{"compound": "rhombohedral Sb₈S₃", "space_group": "No. 166", "method": "r2SCAN+rVV10", "shear modulus [GPa]": 23, "Young's modulus (Y) [GPa]": 57}